## Al(CH₃)₃ adsorbed on Mo(321) with an F precoverage of 10.8 nm⁻², in-plane cell area 1.11 nm²
rev-vdW-DF2 results
remark: this method missed its lab check on clean surfaces; a pose with a barely broken bond is lower; an adsorbed state may be short-lived; it may split as it lands; it binds differently on the clean surface
adsorption energy relative to that on the clean surface (positive = destabilized): 1.88 eV

## amorphous In-Ga-Zn oxide (In:Ga:Zn = 2:1:3), Zn atom (bonded to 4 O; 2.57 Å from the defect) at an O vacancy (charge +2; the missing O was bonded to 2 In and 1 Zn; nearest metals Zn at 2.4 Å, Zn at 2.6 Å, In at 2.7 Å, In at 3.0 Å and In at 3.1 Å)
LAK on r2SCAN geometries results
remark: such values missed their lab check; a learned potential made the glass
C_Q (e²qQ/h) of ⁶⁷Zn: 17.5 MHz

## the aqueous cleavage of the In-N bond of InCl2(H2O)-NHIn(OH)2(H2O) (a cluster model of InN) by F⁻, 3 further explicit waters, etchant at 1 mol/L, a path on which the metal first binds the new group
PBE0-D3(BJ)/SMD//B3LYP-D4 results
remark: this method missed its lab check; the change with temperature is unreliable; the metal has fewer neighbors than in many solids, so may react far more easily than its film; the metal may hold too few waters; ωB97M-V's barriers on metals are below measured ones; forms with a further bridge, which can be much lower, were left out
log10(k_Eyring/s⁻¹) per bond at 80 °C with 1 mol/L etchant: 2.6

## monolayer of MoS2, then modified (S replaced by 2 O: 5.7 per nm²), recoil ejection of SO3 from the surface, kick along the outward normal to the group SO3 as a whole with ligands that it shared with its neighbours, which has 1 S-O and 1 O-Mo bonds to the surface and whose S lies 0.71 Å below the highest atom, 1.40 nm² cell at 0 K
r2SCAN molecular dynamics results
remark: not checked against measurements; may be off, as the trajectory didn't conserve energy well
estimated residual outward kinetic energy of SO₃ after escape, for a recoil energy of 2.007 eV: 0.20 eV

## aqueous cleavage of the Si-H bond of Si(OSiH3)(SiH3)2-H (a cluster model of silicon's native oxide) by HF with H3O⁺, 1 M pre-complexed etchant, +3 explicit H2O, associative route
ωB97M-V/C-PCM//B3LYP-D4 results
remark: this method missed its lab check
ΔG of the reactant complex vs. separated reactants (25 °C): 36.6 kJ mol⁻¹
ΔG(separated reactants → TS1) for Si-F formation with 2 H transfers at 25 °C: 68.8 kJ mol⁻¹
ΔG of the first intermediate (adduct) vs. separated reactants at 25 °C: 56.7 kJ mol⁻¹
Gibbs free energy of the second transition state (H transfer) relative to the separated reactants at 25 °C: 72.3 kJ mol⁻¹
ΔG(IM2) relative to isolated reactants (adduct, T = 25 °C): 67.6 kJ mol⁻¹
G(TS3) − G(separated reactants), Si–H breaks, H transfers, 25 °C: 99.0 kJ mol⁻¹

## organosilicate glass (SiCOH) with one methyl group to three Si (modelled as Si30C10O55H30), one NH3 molecule, at one cell's bottleneck, centred 1.11 Å from the nearest atom of the undisturbed glass, closest contact H to H 2.08 Å
r2SCAN on r2SCAN+rVV10 geometries results
remark: not checked against measurements; the glass is a bond-switching model; a lower path may be missing; the top is approximate, as no saddle converged
percolation barrier for permeation through the glass, measured from the free gas: 0.46 eV
activation energy for diffusion, from the most stable site to the top of the easiest path through the glass: 0.78 eV

## Ru2Al3 (space group I4/mmm), Mo on Ru's site
RPBE on r2SCAN geometries results
remark: not checked against measurements
heat of solution of molybdenum (references: bulk Mo and bulk Ru): 1.89 eV

## hydroxylated (101) face of α-cristobalite SiO₂ with 4.9 OH nm⁻² present as single silanols, band of the C-C stretch of CH3 bonded to C (the lower in wavenumber of 2 such; one mode per cell) at the reacting site after the step O-HfCl3* + iPrOH → O-HfCl2(OiPr)* + HCl (earlier: HfCl4 binds at O-H and loses Cl as HCl), in-plane cell area of 1.6 nm²
r2SCAN+rVV10 results
remark: not checked against measurements; the product may have lower forms
integrated IR absorption intensity per cell, polarised along the surface normal: 0.0 km/mol

## aniline adsorbed on hydroxylated α-Al2O3(0001), with 5.1 terminal OH and 5.1 bridging OH per nm², coverage 0.73 per nm², reacted: C6H8N (with H from the surface, unbound)
ωB97M-V//r2SCAN+rVV10 results
remark: not checked against measurements; other products may be lower
reaction energy for chemisorption from the gas, with reaction at the surface (negative = exothermic): -1.73 eV

## gas-phase addition W((CH₃)₃CN)2(N(CH₃)₂)2 + N₂H₄ → W((CH₃)₃CNH)((CH₃)₃CN)(N(CH₃)₂)2(NH₂NH)
transition-state theory with Eckart tunneling on PW6B95-D3(BJ)//ωB97X-D3(BJ) results
remark: not checked against measurements; may be far slower at low pressure
log₁₀ of the second-order rate constant (cm³ molecule⁻¹ s⁻¹) in the infinite-pressure limit at 100 °C: -26.9
log₁₀ of the second-order rate constant (cm³ molecule⁻¹ s⁻¹) in the infinite-pressure limit at 200 °C: -24.7
log₁₀ of the second-order rate constant (cm³ molecule⁻¹ s⁻¹) in the infinite-pressure limit at 300 °C: -23.1
log₁₀ of the second-order rate constant (cm³ molecule⁻¹ s⁻¹) in the infinite-pressure limit at 400 °C: -21.9

## CdTe, substitutional Ba impurity at the Cd site
r2SCAN+rVV10 results
distance between Ba and its nearest neighbor Te in the +1 charge state: 3.25 Å
off-centre displacement of the Ba atom at charge +1: 1.34 Å
distance between Ba and its nearest neighbor Te in the 0 charge state: 3.21 Å
off-centre displacement of the Ba atom at charge 0: 1.70 Å

## a Ga vacancy with added H near the interface of amorphous SiO2 on β-Ga2O3(-201), 2.5 Å into the β-Ga2O3 from interface 1
HSE06 results
remark: one site in one model
total spin magnetic moment (q = -1): 1 Bohr magnetons
shortest bond length of the H atom, to O, charge state -1: 0.988 Å
IAO charge of the H atom, charge state -1: 0.40 e
Hirshfeld spin moment of the O atom carrying the most spin, charge state -1: 0.75 Bohr magnetons